Relaxed structures from a DFT study of the aqueous equilibrium [WO3(H2SiO4)(H2O)]²⁻ + H4SiO4 ⇌ [WO2(H2SiO4)(H3SiO4)(OH)(H2O)]²⁻; ligand, in any protonation state: silicate

They can include metastable forms and fragments. Learned potentials proposed many of the starting structures.

A dissolved species (8 H, 12 O, 2 Si and 1 W atoms, charge -2, singlet), relaxed in B3LYP-D4 in a continuum of water:
23
pbc="F F F"
W -1.108 -1.509 -1.011
O 0.746 -0.841 -0.009
Si 2.05 -0.284 -0.752
O 3.405 -0.233 0.182
O 1.654 1.259 -1.246
O 2.505 -1.201 -2.038
O -1.85 -0.743 0.76
Si -1.441 0.316 1.88
O 0.118 0.133 2.367
O -1.645 1.824 1.205
O -2.436 0.148 3.18
O -1.089 0.928 -1.415
O -0.103 -1.488 -2.507
O -0.954 -3.176 -0.451
O -2.738 -1.454 -1.714
H 3.415 0.376 0.935
H 2.264 1.729 -1.833
H 1.66 -1.486 -2.477
H 0.595 -0.258 1.581
H -1.149 2.571 1.571
H -2.358 0.782 3.908
H -1.394 1.403 -0.612
H -0.149 1.203 -1.504

A dissolved species (8 H, 12 O, 2 Si and 1 W atoms, charge -2, singlet), relaxed in B3LYP-D4 in a continuum of water:
23
pbc="F F F"
W -1.038 1.066 -1.238
O -0.712 -0.757 -0.224
Si 0.299 -1.986 -0.372
O 1.877 -1.531 -0.301
O -0.001 -3.061 0.836
O 0.001 -2.678 -1.851
O -1.142 1.749 0.578
Si -0.424 1.418 2.031
O 1.155 1.489 1.875
O -1.038 2.441 3.186
O -1.05 -0.043 2.522
O -0.67 2.593 -2.025
O -2.745 0.842 -1.535
O -0.288 0.057 -2.753
O 1.35 1.125 -0.604
H 1.973 -0.566 -0.489
H 0.562 -3.845 0.915
H 0.686 -3.233 -2.254
H -0.587 3.292 3.284
H -1.116 -0.63 1.743
H -0.289 -0.916 -2.698
H 1.822 1.841 -1.055
H 1.374 1.332 0.429

A dissolved species (6 H, 11 O, 2 Si and 1 W atoms, charge -2, singlet), relaxed in B3LYP-D4 in a continuum of water:
20
pbc="F F F"
W -0.891 1.719 -0.453
O 0.859 1.396 0.442
Si 2.131 0.402 0.369
O 2.137 -0.366 -1.084
O 3.496 1.294 0.546
O 2.111 -0.687 1.604
O -1.658 0.241 0.847
Si -1.238 -1.096 0.024
O -0.485 -0.439 -1.241
O -2.485 -2.054 -0.478
O -0.273 -2.018 1.023
O -1.268 3.124 0.522
O -2.663 1.505 -1.321
O -0.221 2.339 -1.954
H 1.182 -0.523 -1.348
H 4.333 0.835 0.708
H 1.33 -1.284 1.565
H -2.941 -2.591 0.188
H -0.117 -2.941 0.77
H -3.34 1.144 -0.73

A dissolved species (6 H, 11 O, 2 Si and 1 W atoms, charge -2, singlet), relaxed in B3LYP-D4 in a continuum of water:
20
pbc="F F F"
W 0.013 -0.691 -0.874
O -1.823 -1.308 -0.299
Si -2.827 -1.078 0.933
O -3.09 -2.554 1.625
O -2.178 -0.005 1.988
O -4.282 -0.428 0.504
O 1.86 0.021 -1.3
Si 2.84 1.166 -0.755
O 2.913 2.388 -1.864
O 2.289 1.733 0.686
O 4.349 0.528 -0.563
O 0.06 0.333 0.648
O 0.616 -2.362 -0.903
O -0.631 -0.059 -2.403
H -3.775 -2.621 2.306
H -1.271 0.261 1.656
H -4.89 -0.984 -0.005
H 3.315 3.229 -1.599
H 1.397 1.318 0.871
H 5.116 1.112 -0.651

A dissolved species (6 H, 11 O, 2 Si and 1 W atoms, charge -2, singlet), relaxed in B3LYP-D4 in a continuum of water:
20
pbc="F F F"
W -1.666 -0.038 -0.646
O -0.353 -1.454 0.337
Si 0.577 -1.721 -0.967
O -0.268 -0.837 -2.041
O 2.145 -1.266 -0.72
O 0.672 -3.283 -1.498
O -0.172 1.312 -0.384
Si 0.657 1.825 0.889
O 1.143 3.393 0.795
O -0.246 1.63 2.25
O 2.064 0.964 0.944
O -2.528 0.902 -1.851
O -2.81 -1.616 -0.957
O -2.344 0.425 0.928
H 2.238 -0.477 -0.141
H 1.36 -3.845 -1.112
H 0.475 4.082 0.925
H -1.091 1.16 2.051
H 2.759 1.21 1.572
H -2.611 -2.365 -0.375

A dissolved species (6 H, 11 O, 2 Si and 1 W atoms, charge -2, singlet), relaxed in B3LYP-D4 in a continuum of water:
20
pbc="F F F"
W 0.136 0.03 1.061
O -2.672 -2.345 0.587
Si -1.121 -2.909 0.558
O -0.195 -1.95 1.465
O -0.494 -2.934 -0.969
O -1.268 -4.458 1.075
O 2.322 3.684 -0.507
Si 1.009 2.724 -0.771
O 0.503 1.935 0.536
O 1.49 1.653 -1.915
O -0.249 3.663 -1.28
O 1.168 0.149 2.503
O 0.773 -0.511 -0.559
O -1.615 0.326 1.238
H -0.088 4.284 -2.006
H -0.527 -5.061 0.915
H 2.191 4.497 0.003
H 0.042 -2.115 -1.112
H 1.289 0.726 -1.604
H -2.695 -1.387 0.783

A dissolved species (6 H, 11 O, 2 Si and 1 W atoms, charge -2, singlet), relaxed in B3LYP-D4 in a continuum of water:
20
pbc="F F F"
W -1.635 -0.18 0.772
O -0.16 -1.402 1.639
Si 0.561 -1.882 0.253
O -0.45 -1.18 -0.794
O 2.124 -1.39 0.052
O 0.634 -3.535 0.24
O -0.141 1.197 0.682
Si 0.541 2.006 -0.521
O 1.946 1.218 -0.901
O -0.477 2.117 -1.806
O 0.906 3.57 -0.163
O -2.545 0.631 -0.511
O -2.795 -1.776 0.734
O -2.225 0.47 2.295
H 2.194 -0.469 -0.285
H 1.268 -3.947 -0.365
H 2.554 1.609 -1.546
H -1.309 1.615 -1.668
H 1.645 3.736 0.441
H -2.639 -2.408 1.452

A dissolved species (6 H, 11 O, 2 Si and 1 W atoms, charge -2, singlet), relaxed in B3LYP-D4 in a continuum of water:
20
pbc="F F F"
W -0.124 -0.134 0.069
O -3.163 -1.999 -0.869
Si -1.776 -2.84 -0.566
O -0.866 -2.002 0.468
O -0.898 -3.105 -1.942
O -2.311 -4.292 -0.027
O 1.826 2.233 2.055
Si 1.575 2.742 0.511
O 0.629 1.706 -0.266
O 3.013 2.858 -0.291
O 0.841 4.217 0.529
O 0.64 -0.146 1.7
O 0.709 -0.811 -1.364
O -1.801 0.435 -0.184
H 1.389 5.009 0.636
H -1.683 -5.028 -0.007
H 1.472 1.311 2.168
H -0.205 -2.417 -2.044
H 3.752 3.302 0.15
H -3.019 -1.039 -0.725

A dissolved species with 12 outer waters (32 H, 24 O, 2 Si and 1 W atoms, charge -2, singlet), relaxed in B3LYP-D4 in a continuum of water:
59
pbc="F F F"
W -0.967 -0.112 -1.663
O 0.355 -1.66 -1.873
Si 1.844 -2.19 -1.684
O 2.435 -2.144 -0.157
O 1.799 -3.806 -2.063
O 2.843 -1.38 -2.715
O -0.827 -0.38 0.241
Si -0.322 0.328 1.642
O 0.989 1.2 1.368
O -1.564 1.211 2.277
O -0.121 -0.889 2.741
O -1.629 1.51 -1.627
O -2.389 -1.096 -1.999
O -0.352 0.257 -3.552
O 1.09 0.947 -1.23
H 2.779 -1.3 0.266
H 2.584 -4.341 -1.868
H 3.788 -1.595 -2.693
H -1.534 2.203 2.181
H 0.257 -1.751 2.419
H 0.185 -0.463 -3.917
H 1.201 1.747 -1.784
H 1.136 1.2 -0.259
O -1.808 1.251 5.046
H -0.989 0.773 5.306
H -1.807 1.168 4.064
O 1.217 3.802 1.554
H 1.792 3.996 2.309
H 1.16 2.797 1.515
O 0.88 -3.2 1.812
H 1.446 -3.658 2.451
H 1.492 -2.885 1.101
O 3.289 -0.033 1.163
H 2.425 0.476 1.284
H 3.86 0.554 0.645
O -4.249 -0.032 -3.828
H -3.612 0.474 -4.379
H -3.676 -0.437 -3.143
O -1.445 3.895 2.237
H -0.488 3.991 2.01
H -1.487 4.022 3.214
O 0.528 -0.283 5.323
H 1.339 0.248 5.314
H 0.379 -0.536 4.378
O -2.202 1.27 -5.268
H -2.191 2.23 -5.136
H -1.496 0.925 -4.665
O 1.002 2.645 -3.456
H 0.524 1.803 -3.654
H 1.809 2.608 -3.99
O -1.596 3.976 5.031
H -0.751 4.244 5.422
H -1.625 2.989 5.131
O -0.557 -5.112 -1.424
H -0.475 -6.041 -1.687
H 0.31 -4.705 -1.653
O -2.418 -3.709 -2.994
H -1.77 -4.207 -2.449
H -2.392 -2.796 -2.636

A dissolved species with 12 outer waters (32 H, 24 O, 2 Si and 1 W atoms, charge -2, singlet), relaxed in B3LYP-D4 in a continuum of water:
59
pbc="F F F"
W -1.522 0.414 -1.038
O -0.845 -1.128 0.192
Si 0.344 -2.208 0.135
O 1.804 -1.414 0.058
O 0.4 -3.221 1.417
O 0.122 -3.119 -1.212
O -1.708 1.357 0.64
Si -0.991 1.376 2.128
O 0.568 1.68 1.956
O -1.783 2.455 3.088
O -1.339 -0.086 2.825
O -1.451 1.831 -2.083
O -3.167 -0.146 -1.231
O -0.627 -0.664 -2.434
O 0.824 1.003 -0.561
H 1.685 -0.497 -0.3
H 0.655 -2.87 2.32
H 0.84 -3.767 -1.453
H -1.44 3.389 3.12
H -1.285 -0.791 2.151
H -0.435 -1.606 -2.262
H 1.091 1.741 -1.156
H 0.836 1.357 0.386
O 1.495 4.13 1.944
H 2.277 4.151 2.516
H 1.18 3.172 1.955
O 2.161 -4.838 -1.6
H 2.05 -5.26 -0.717
H 2.887 -4.183 -1.471
O -4.536 2.504 2.859
H -4.882 2.535 3.763
H -3.557 2.496 2.969
O -0.805 4.969 3.112
H -0.64 5.281 4.014
H 0.093 4.777 2.733
O -2.555 1.672 -5.307
H -2.799 1.516 -6.232
H -1.694 1.196 -5.186
O 1.559 -5.707 0.976
H 2.325 -5.792 1.564
H 1.15 -4.842 1.216
O 0.979 3.007 -2.453
H 0.998 3.897 -2.073
H 0.029 2.737 -2.431
O 2.353 -0.159 2.611
H 2.404 -0.64 1.762
H 1.675 0.556 2.42
O 3.915 -2.73 -1.14
H 4.601 -2.888 -0.474
H 3.223 -2.203 -0.673
O -0.176 0.389 -4.852
H -0.02 -0.34 -5.471
H -0.311 -0.047 -3.968
O -4.517 0.631 -3.594
H -4.054 0.368 -2.772
H -3.81 0.985 -4.179
O 1.09 -2.228 3.791
H 1.583 -1.424 3.469
H 1.756 -2.776 4.232

A dissolved species with 12 outer waters (30 H, 23 O, 2 Si and 1 W atoms, charge -2, singlet), relaxed in B3LYP-D4 in a continuum of water:
56
pbc="F F F"
W -1.049 0.756 -0.64
O 0.653 0.578 0.346
Si 1.959 -0.357 0.495
O 2.105 -1.299 -0.852
O 3.273 0.585 0.679
O 1.827 -1.318 1.83
O -1.746 -0.686 0.835
Si -1.305 -2.057 0.077
O -0.538 -1.429 -1.198
O -2.565 -3.009 -0.402
O -0.346 -2.932 1.106
O -1.555 2.185 0.239
O -2.742 0.353 -1.517
O -0.32 1.34 -2.125
H 1.199 -1.505 -1.209
H 4.182 0.212 0.484
H 1.17 -2.04 1.722
H -2.836 -3.744 0.17
H -0.117 -3.844 0.871
H -3.495 -0.108 -1.072
O -0.569 -0.297 3.296
H -1.039 -0.385 2.431
H 0.345 -0.555 3.078
O -4.088 -0.201 2.039
H -3.184 -0.381 1.665
H -4.18 -0.815 2.783
O 5.635 -0.421 0.005
H 5.987 -1.041 0.662
H 5.344 -0.986 -0.757
O -0.494 -2.239 -3.699
H -0.52 -2.019 -2.722
H -0.377 -3.198 -3.758
O -0.929 6.245 2.156
H -0.567 5.325 2.081
H -0.147 6.81 2.236
O 2.97 3.139 -0.435
H 3.117 2.259 -0.023
H 3.791 3.626 -0.269
O -4.797 -1.153 -0.467
H -4.735 -0.855 0.471
H -4.219 -1.94 -0.497
O -2.811 -0.683 -4.085
H -2.05 -1.301 -4.074
H -2.794 -0.286 -3.184
O 0.041 3.696 1.94
H -0.097 3.206 2.786
H -0.499 3.197 1.289
O -0.382 2.242 4.244
H -1.235 2.465 4.645
H -0.493 1.318 3.899
O 4.497 -1.773 -2.079
H 4.652 -2.728 -2.12
H 3.586 -1.675 -1.71
O 1.138 0.028 -4.125
H 0.661 0.537 -3.433
H 0.69 -0.842 -4.104

A dissolved species with 12 outer waters (30 H, 23 O, 2 Si and 1 W atoms, charge -2, singlet), relaxed in B3LYP-D4 in a continuum of water:
56
pbc="F F F"
W -1.483 1.936 -0.169
O 0.38 1.331 0.243
Si 1.549 0.412 -0.367
O 1.031 -0.251 -1.79
O 2.884 1.311 -0.634
O 1.946 -0.803 0.683
O -2.03 0.358 1.081
Si -1.865 -0.899 0.059
O -1.474 -0.093 -1.291
O -3.249 -1.772 -0.124
O -0.675 -1.91 0.615
O -1.458 3.188 1.075
O -3.351 2.015 -0.651
O -0.957 2.753 -1.652
H 0.011 -0.295 -1.759
H 3.658 0.856 -1.07
H 1.164 -1.363 0.881
H -3.384 -2.568 0.461
H -0.455 -2.709 0.05
H -4.027 1.41 -0.259
O -1.306 -3.233 2.962
H -0.658 -3.936 3.121
H -0.957 -2.732 2.188
O -3.418 3.274 3.035
H -2.704 3.253 2.358
H -3.172 4.002 3.624
O -0.031 -3.965 -0.922
H 0.34 -4.702 -0.414
H 0.721 -3.611 -1.463
O 1.911 -2.758 -2.408
H 2.786 -2.835 -1.997
H 1.63 -1.828 -2.218
O -3.565 -3.873 1.53
H -3.439 -4.716 1.069
H -2.767 -3.772 2.106
O -5.191 0.179 0.264
H -4.63 -0.618 0.116
H -5.912 0.103 -0.379
O 2.439 2.628 2.802
H 1.949 3.309 2.279
H 3.085 3.133 3.318
O 1.018 4.476 1.316
H 0.118 4.083 1.307
H 1.332 4.335 0.392
O 1.713 3.859 -1.33
H 2.235 3.045 -1.18
H 0.809 3.533 -1.525
O 4.876 -0.131 -1.7
H 4.754 -0.934 -1.134
H 4.648 -0.415 -2.598
O 4.33 -2.095 0.13
H 3.442 -1.746 0.378
H 4.182 -3.017 -0.127
O 0.466 1.696 -3.822
H 0.852 0.964 -3.304
H -0.103 2.137 -3.154
